Calculated properties

Calculations on a C atom (in C2H6In; bonded to 3 H and In; one of 2 alike) of the adsorbed product of the step InMe3 → InMe2* + Me* on bare Ru(0001) (coverage 0.99 per nm²) with r²SCAN on r²SCAN+rVV10 geometries (remark: the product may have lower forms) yield an atoms-in-molecules (AIM) charge on C in the ground state of -0.41 e, a C Bader charge (core-hole state, incl. hole charge) of -1.22 e and a Bader electrons gained by the adsorbate upon core-hole creation (overestimates the charge transfer) of 0.61.
Calculations on a C atom (bonded to 3 F and C; C-F 1.33 to 1.38 Å, C-C 1.50 Å) of intact adsorbed hexafluoroacetylacetone (enol) on pristine Mo(110) (coverage 0.89 per nm²) with r²SCAN on r²SCAN+rVV10 geometries yield an atoms-in-molecules (AIM) charge on C in the ground state of 1.79 e, a C Bader charge (core-hole state, incl. hole charge) of 0.75 e and a Bader electrons gained by the adsorbate upon core-hole creation (overestimates the charge transfer) of 0.67.
Calculations on a C atom (bonded to 3 H and C; C-C 1.53 Å; one of 2 alike) of intact adsorbed GaEt3 on clean Si(100)-p(2×2) with buckled dimers (coverage 0.85 per nm²) with r²SCAN on r²SCAN+rVV10 geometries (remark: at best metastable, as a reacted form is lower) yield an atoms-in-molecules (AIM) charge on C in the ground state of 0.01 e, a C Bader charge (core-hole state, incl. hole charge) of -1.11 e, a Bader electrons gained by the adsorbate upon core-hole creation (overestimates the charge transfer) of 0.14 and an initial-state C 1s CLS range over like atoms (max − min) of 0.20 eV.
Calculations on a C atom (bonded to 3 H and C; one of 6 alike) of intact adsorbed Al(OiPr)3 on α-cristobalite SiO2(101) surface with 4.9 single silanol groups per nm² (coverage 0.61 per nm²) with r²SCAN on r²SCAN+rVV10 geometries yield an atoms-in-molecules (AIM) charge on C in the ground state of 0.02 e, a C Bader charge (core-hole state, incl. hole charge) of -1.10 e, a Bader electrons gained by the adsorbate upon core-hole creation (overestimates the charge transfer) of 0.04 and an initial-state C 1s CLS range over like atoms (max − min) of 0.24 eV.
Calculations on a C atom (bonded to 3 H and C; one of 3 alike) of intact adsorbed GaEt3 on pristine Cu(111) (coverage 1.14 per nm²) with r²SCAN on r²SCAN+rVV10 geometries yield an atoms-in-molecules (AIM) charge on C in the ground state of 0.03 e, a C Bader charge (core-hole state, incl. hole charge) of -1.09 e and a Bader electrons gained by the adsorbate upon core-hole creation (overestimates the charge transfer) of 0.45.
Calculations on a C atom (bonded to 3 C) of gaseous isobutene (isolated molecule) with r²SCAN on r²SCAN+rVV10 geometries yield an atoms-in-molecules (AIM) charge on C in the ground state of -0.10 e and a C Bader charge (core-hole state, incl. hole charge) of -1.19 e.
Calculations on a C atom (in C4H10Al; bonded to 3 H and C; one of 2 alike) of the adsorbed product of the step N-H* + AlEt3 → N-AlEt2* + C2H6 on Si3N4(0001) (β phase, NH2: 6.0 nm⁻², NH: 6.0 nm⁻²) (coverage 0.67 per nm²) with r²SCAN on r²SCAN+rVV10 geometries (remark: the product may have lower forms) yield an atoms-in-molecules (AIM) charge on C in the ground state of 0.01 e, a C Bader charge (core-hole state, incl. hole charge) of -1.07 e, a Bader electrons gained by the adsorbate upon core-hole creation (overestimates the charge transfer) of 0.11 and an initial-state C 1s CLS range over like atoms (max − min) of 0.05 eV.
With DFT-r2SCAN, we obtain for the carbon interstitial (C(i)) in wurtzite AlN (charge -2, atom: C with 1 N at 1.54 Å and 4 Al at 1.80 to 2.01 Å, part of the defect) a QTAIM atomic charge of C in the ground state of -1.94 e.